Simulation summary

scission of surface-bound CH3N(C)CH into surface-bound CH3NC and CH on Co(0001) by harmonic transition-state theory on RPBE//rev-vdW-DF2 → log10 of the forward rate constant in s⁻¹ at 200 °C 9.2, log10 of the forward rate constant in s⁻¹ at 300 °C 9.9, log10 of the forward rate constant in s⁻¹ at 400 °C 10.4, log10 k_b (s⁻¹ per site, unit coverages) at 300 °C 0.4
the reaction Zn(C2H5)Cl* → Zn(C2H5)* + Cl* on Ir(111) by harmonic transition-state theory on rev-vdW-DF2 (remark: this method missed its lab check on barriers; a bond is so stretched that an adsorbate may be little more than its pieces) → log10 of the forward rate constant in s⁻¹ at 200 °C 12.0, log10 of the forward rate constant in s⁻¹ at 300 °C 12.0, log10 of the forward rate constant in s⁻¹ at 400 °C 12.1
HCO(a) → CO(a) + H(a) on TiN(100)-N/Ti by harmonic transition-state theory on optB88-vdW//rev-vdW-DF2 (remark: the same calculation in rev-vdW-DF2 missed its lab check on barriers) → log10 of the forward rate constant in s⁻¹ at 200 °C 10.3, log10 of the forward rate constant in s⁻¹ at 300 °C 11.0, log10 of the forward rate constant in s⁻¹ at 400 °C 11.6, log10 k_b (s⁻¹ per site, unit coverages) at 300 °C 10.0
the reaction NH3* → NH2* + H* on Rh(111) precovered with 1.9 (Cp) per nm², 1.57 nm² cell by harmonic transition-state theory on rev-vdW-DF2 (remark: this method missed its lab check on clean surfaces' barriers) → log10 of the forward rate constant in s⁻¹ at 200 °C 1.8, log10 of the forward rate constant in s⁻¹ at 300 °C 3.7, log10 of the forward rate constant in s⁻¹ at 400 °C 5.1, log10 k_b (s⁻¹ per site, unit coverages) at 300 °C 4.2, log10 of the reactive sticking coefficient at 300 °C, neglecting site blocking by the layer -4.5
reaction Mo(HN(CH3)2)(N(CH3)2)2(NH)* → Mo(N(CH3)2)2(NH)* + HN(CH3)2* on Mo/N-terminated β-Mo2N(001) by harmonic transition-state theory on rev-vdW-DF2 (remark: this method missed its lab check on barriers; the barrier may be too low, as DFT didn't follow the whole path) → log10 of the forward rate constant in s⁻¹ at 200 °C 5.5, log10 of the forward rate constant in s⁻¹ at 300 °C 7.1, log10 of the forward rate constant in s⁻¹ at 400 °C 8.2, log10 k_b (s⁻¹ per site, unit coverages) at 300 °C 3.6
cyclo[C(CH2CH3)CH2CH2CH2CH]* + * → cyclo[C(CH2CH3)CH2CH2CHCH]* + H* over Mo(110) by harmonic transition-state theory on r2SCAN+rVV10//rev-vdW-DF2 (remark: the same calculation in rev-vdW-DF2 missed its lab check on barriers) → log10 of the forward rate constant in s⁻¹ at 200 °C 10.5, log10 of the forward rate constant in s⁻¹ at 300 °C 11.0, log10 of the forward rate constant in s⁻¹ at 400 °C 11.3, log10 k_b (s⁻¹ per site, unit coverages) at 300 °C 4.3, log10 of the fraction of gas-phase collisions with the surface that lead to reaction at 300 °C 0.0
acac* → CH3C(O)CHC(CH2)O* + H* step on the Co/Si-terminated (100) facet of CoSi, acac: acetylacetonate by harmonic transition-state theory on r2SCAN+rVV10//rev-vdW-DF2 (remark: the same calculation in rev-vdW-DF2 missed its lab check on barriers; the slab's lower magnetic state isn't used) → log10 of the forward rate constant in s⁻¹ at 200 °C 6.2, log10 of the forward rate constant in s⁻¹ at 300 °C 7.4, log10 of the forward rate constant in s⁻¹ at 400 °C 8.2, log10 k_b (s⁻¹ per site, unit coverages) at 300 °C 8.1
reaction cyclo[CH(SiCl)CHCHCHCH]* → (Cp)* + SiCl* on Si-terminated NbSi2(10-12) by harmonic transition-state theory on r2SCAN+rVV10//rev-vdW-DF2 (remark: the same calculation in rev-vdW-DF2 missed its lab check on barriers; the barrier may be too low, as DFT didn't follow the whole path) → log10 of the forward rate constant in s⁻¹ at 200 °C 8.1, log10 of the forward rate constant in s⁻¹ at 300 °C 9.2, log10 of the forward rate constant in s⁻¹ at 400 °C 9.9, log10 k_b (s⁻¹ per site, unit coverages) at 300 °C 4.2
H* + TiHCl3* → H2* + TiCl3* on Al-terminated Al3Ti(110) by harmonic transition-state theory on optB88-vdW//rev-vdW-DF2 (remark: the same calculation in rev-vdW-DF2 missed its lab check on barriers; the saddle is only one stage's, and another may be higher; DFT didn't follow the whole path) → log10 of the forward rate constant in s⁻¹ at 200 °C, per site at unit coverages 3.8, log10 of the forward rate constant in s⁻¹ at 300 °C, per site at unit coverages 5.5, log10 of the forward rate constant in s⁻¹ at 400 °C, per site at unit coverages 6.7, log10 k_b (s⁻¹ per site, unit coverages) at 300 °C 6.7
H atom transfer from adsorbed SiH3Cl to the Si-terminated Mo3Si(110) surface, leaving SiH2Cl* by harmonic transition-state theory on optB88-vdW//rev-vdW-DF2 (remark: the same calculation in rev-vdW-DF2 missed its lab check on barriers) → log10 of the forward rate constant in s⁻¹ at 200 °C 10.5, log10 of the forward rate constant in s⁻¹ at 300 °C 11.0, log10 of the forward rate constant in s⁻¹ at 400 °C 11.4, log10 of the fraction of gas-phase collisions with the surface that lead to reaction at 300 °C 0.0
surface step Mo(CH3NCH2)(ads) → Mo(ads) + CH3NCH2(ads) on tetragonal-phase MoSi2(112) with Si termination by harmonic transition-state theory on RPBE//rev-vdW-DF2 (remark: no saddle was found on the path) → log10 of the forward rate constant in s⁻¹ at 200 °C -0.1, log10 of the forward rate constant in s⁻¹ at 300 °C 2.5, log10 of the forward rate constant in s⁻¹ at 400 °C 4.4, log10 k_b (s⁻¹ per site, unit coverages) at 300 °C 9.4
conversion of Ta(NH2)I* to Ta(HI)(NH)* on N-terminated ε-TaN(10-11) by harmonic transition-state theory on rev-vdW-DF2 (remark: this method missed its lab check on barriers) → log10 of the forward rate constant in s⁻¹ at 200 °C -10.0, log10 of the forward rate constant in s⁻¹ at 300 °C -5.8, log10 of the forward rate constant in s⁻¹ at 400 °C -2.8, log10 of the reverse rate constant in s⁻¹ at 300 °C 8.1
surface reaction AlHCl* → AlH* + Cl* on the Al-terminated γ-TiAl(110) surface by harmonic transition-state theory on optB88-vdW//rev-vdW-DF2 (remark: the same calculation in rev-vdW-DF2 missed its lab check on barriers) → log10 of the forward rate constant in s⁻¹ at 200 °C 10.3, log10 of the forward rate constant in s⁻¹ at 300 °C 10.8, log10 of the forward rate constant in s⁻¹ at 400 °C 11.1, log10 k_b (s⁻¹ per site, unit coverages) at 300 °C 11.9
AlH2I(a) → AlHI(a) + H(a) on IrAl(110)-Al/Ir by harmonic transition-state theory on r2SCAN+rVV10//rev-vdW-DF2 (remark: the same calculation in rev-vdW-DF2 missed its lab check on barriers; a bond is so stretched that an adsorbate may be little more than its pieces) → log10 of the forward rate constant in s⁻¹ at 200 °C 12.4, log10 of the forward rate constant in s⁻¹ at 300 °C 12.6, log10 of the forward rate constant in s⁻¹ at 400 °C 12.7, log10 k_b (s⁻¹ per site, unit coverages) at 300 °C 10.0
reaction Ru(CH2CHCH2)(CH2CHCH)(cod)* → Ru(CH2CHCH2)(cod)* + CH2CHCH* on Ru(0001), cod: 1,5-cyclooctadiene by harmonic transition-state theory on RPBE//rev-vdW-DF2 → log10 of the forward rate constant in s⁻¹ at 200 °C 8.5, log10 of the forward rate constant in s⁻¹ at 300 °C 9.4, log10 of the forward rate constant in s⁻¹ at 400 °C 10.1, log10 k_b (s⁻¹ per site, unit coverages) at 300 °C 6.0
the reaction NH3* + I* → NH2* + HI* on Si-terminated MnP-type RhSi(011) (axes b < a < c) by harmonic transition-state theory on rev-vdW-DF2 (remark: this method missed its lab check on barriers) → log10 of the forward rate constant in s⁻¹ at 200 °C, per site at unit coverages 0.2, log10 of the forward rate constant in s⁻¹ at 300 °C, per site at unit coverages 2.6, log10 of the forward rate constant in s⁻¹ at 400 °C, per site at unit coverages 4.3, log10 k_b (s⁻¹ per site, unit coverages) at 300 °C 11.4
Cl-transfer step from adsorbed BCl2 to the Cu(111) surface, BCl2* → BCl* + Cl* by harmonic transition-state theory on r2SCAN+rVV10//rev-vdW-DF2 (remark: the same calculation in rev-vdW-DF2 missed its lab check on barriers) → log10 of the forward rate constant in s⁻¹ at 200 °C 11.0, log10 of the forward rate constant in s⁻¹ at 300 °C 11.3, log10 of the forward rate constant in s⁻¹ at 400 °C 11.5, log10 k_b (s⁻¹ per site, unit coverages) at 300 °C 6.3
the reaction TaHCl4* → TaCl4* + H* on Al-terminated Al3Ta(110) by harmonic transition-state theory on optB88-vdW//rev-vdW-DF2 (remark: the same calculation in rev-vdW-DF2 missed its lab check on barriers) → log10 of the forward rate constant in s⁻¹ at 200 °C 9.5, log10 of the forward rate constant in s⁻¹ at 300 °C 10.1, log10 of the forward rate constant in s⁻¹ at 400 °C 10.5
CH3NH(a) → CH3N(a) + H(a) on CoSi2(110)-Co/Si by harmonic transition-state theory on rev-vdW-DF2 (remark: this method missed its lab check on barriers) → log10 of the forward rate constant in s⁻¹ at 200 °C 3.6, log10 of the forward rate constant in s⁻¹ at 300 °C 5.3, log10 of the forward rate constant in s⁻¹ at 400 °C 6.5, log10 k_b (s⁻¹ per site, unit coverages) at 300 °C 4.3
reaction Rh(CH3CH(CH2)CH3)(PF3)2* → Rh(CH3C(CH2)CH3)(PF3)2* + H* on Al/Rh-terminated RhAl(110) by harmonic transition-state theory on r2SCAN+rVV10//rev-vdW-DF2 (remark: the same calculation in rev-vdW-DF2 missed its lab check on barriers; further bonds break past the saddle) → log10 of the forward rate constant in s⁻¹ at 200 °C 8.9, log10 of the forward rate constant in s⁻¹ at 300 °C 9.7, log10 of the forward rate constant in s⁻¹ at 400 °C 10.4
the reaction Al(CH3CH(CH2)CH3)2(Me-amd)* → Al(CH3CH(CH2)CH3)(Me-amd)* + CH3CH(CH2)CH3* on Al-terminated θ-CuAl2(001), Me-amd: N,N'-dimethylacetamidinate by harmonic transition-state theory on rev-vdW-DF2 (remark: this method missed its lab check on barriers) → log10 of the forward rate constant in s⁻¹ at 200 °C 4.4, log10 of the forward rate constant in s⁻¹ at 300 °C 5.7, log10 of the forward rate constant in s⁻¹ at 400 °C 6.7, log10 k_b (s⁻¹ per site, unit coverages) at 300 °C 3.0, log10 of the fraction of gas-phase collisions with the surface that lead to reaction at 300 °C -0.2
(CH3)2NNH2* dissociation into N(CH3)2* and NH2* on the Hf/N-terminated HfN(100) surface by harmonic transition-state theory on optB88-vdW//rev-vdW-DF2 (remark: the same calculation in rev-vdW-DF2 missed its lab check on barriers; the program warned about an electronic state) → log10 of the forward rate constant in s⁻¹ at 200 °C 11.9, log10 of the forward rate constant in s⁻¹ at 300 °C 12.2, log10 of the forward rate constant in s⁻¹ at 400 °C 12.4, log10 k_b (s⁻¹ per site, unit coverages) at 300 °C -14.1, log10 of the fraction of gas-phase collisions with the surface that lead to reaction at 300 °C 0.0
*Al(N(CH3)2)(acac) → *Al(acac) + *N(CH3)2 over Al3Sc(111) (Al/Sc termination, acac = acetylacetonate), acac: acetylacetonate by harmonic transition-state theory on optB88-vdW//rev-vdW-DF2 (remark: the same calculation in rev-vdW-DF2 missed its lab check on barriers) → log10 of the forward rate constant in s⁻¹ at 200 °C 1.6, log10 of the forward rate constant in s⁻¹ at 300 °C 3.6, log10 of the forward rate constant in s⁻¹ at 400 °C 5.0, log10 k_b (s⁻¹ per site, unit coverages) at 300 °C 7.9
H atom transfer from adsorbed CH2NH2 to the Si-terminated NiSi2(111) surface, leaving CHNH2* by harmonic transition-state theory on optB88-vdW//rev-vdW-DF2 (remark: the same calculation in rev-vdW-DF2 missed its lab check on barriers) → log10 of the forward rate constant in s⁻¹ at 200 °C 0.5, log10 of the forward rate constant in s⁻¹ at 300 °C 2.6, log10 of the forward rate constant in s⁻¹ at 400 °C 4.2, log10 k_b (s⁻¹ per site, unit coverages) at 300 °C 7.3
C2H5 ligand loss (Al(Me-amd)(C2H5)* → Al(Me-amd)* + C2H5*) on CoAl(110) with mixed Al/Co termination, Me-amd: N,N'-dimethylacetamidinate by harmonic transition-state theory on RPBE//rev-vdW-DF2 → log10 of the forward rate constant in s⁻¹ at 200 °C 13.0, log10 of the forward rate constant in s⁻¹ at 300 °C 13.1, log10 of the forward rate constant in s⁻¹ at 400 °C 13.1, log10 k_b (s⁻¹ per site, unit coverages) at 300 °C 6.5
SiH2F2* ⟶ SiHF2* + H* at the Si-terminated (011) facet of IrSi (lattice constants b < a < c) by harmonic transition-state theory on RPBE//rev-vdW-DF2 (remark: the path may rise further; only an estimate, as no saddle converged; further bonds break past the saddle; the reactant is unbound in this method, so this means little) → log10 of the forward rate constant in s⁻¹ at 200 °C 8.8, log10 of the forward rate constant in s⁻¹ at 300 °C 9.3, log10 of the forward rate constant in s⁻¹ at 400 °C 9.7
the reaction SiHOH* → SiOH* + H* on Si-terminated tetragonal WSi2(112) by harmonic transition-state theory on r2SCAN+rVV10//rev-vdW-DF2 (remark: the same calculation in rev-vdW-DF2 missed its lab check on barriers; the barrier may be too low, as DFT didn't follow the whole path) → log10 of the forward rate constant in s⁻¹ at 200 °C 5.8, log10 of the forward rate constant in s⁻¹ at 300 °C 7.0, log10 of the forward rate constant in s⁻¹ at 400 °C 7.9, log10 k_b (s⁻¹ per site, unit coverages) at 300 °C 4.7
the reaction SiCl2I* → SiClI* + Cl* on Ni-terminated δ-Ni2Si(100) (axes b < a < c) by harmonic transition-state theory on RPBE//rev-vdW-DF2 (remark: a bond is so stretched that an adsorbate may be little more than its pieces) → log10 of the forward rate constant in s⁻¹ at 200 °C 10.1, log10 of the forward rate constant in s⁻¹ at 300 °C 10.6, log10 of the forward rate constant in s⁻¹ at 400 °C 10.9
reaction Ti(CH3CH(CH2)O)(CH3CH(CH3)O)* → Ti(CH3CH(CH3)O)* + CH3CH(CH2)O* on Si/Ti-terminated C54-TiSi2(131) (axes a < b < c) by harmonic transition-state theory on optB88-vdW//rev-vdW-DF2 (remark: the same calculation in rev-vdW-DF2 missed its lab check on barriers; the barrier may be too low, as DFT didn't follow the whole path) → log10 of the forward rate constant in s⁻¹ at 200 °C -3.9, log10 of the forward rate constant in s⁻¹ at 300 °C -1.0, log10 of the forward rate constant in s⁻¹ at 400 °C 1.1, log10 k_b (s⁻¹ per site, unit coverages) at 300 °C 7.1
the reaction chain-C6* → CCCC* + C2* on Si-terminated TaSi2(10-12), chain-C6: a chain of bare carbon atoms by harmonic transition-state theory on optB88-vdW//rev-vdW-DF2 (remark: the same calculation in rev-vdW-DF2 missed its lab check on barriers) → log10 of the forward rate constant in s⁻¹ at 200 °C -0.5, log10 of the forward rate constant in s⁻¹ at 300 °C 2.0, log10 of the forward rate constant in s⁻¹ at 400 °C 3.7, log10 k_b (s⁻¹ per site, unit coverages) at 300 °C 2.0
reaction Zr(cyclo[CCHCHCHCH])(N(CH3)2)3* → Zr(N(CH3)2)3* + cyclo[CCHCHCHCH]* on Si-terminated ZrSi2(021) (axes c < a < b) by harmonic transition-state theory on optB88-vdW//rev-vdW-DF2 (remark: the same calculation in rev-vdW-DF2 missed its lab check on barriers) → log10 of the forward rate constant in s⁻¹ at 200 °C 2.0, log10 of the forward rate constant in s⁻¹ at 300 °C 4.1, log10 of the forward rate constant in s⁻¹ at 400 °C 5.6, log10 k_b (s⁻¹ per site, unit coverages) at 300 °C 3.0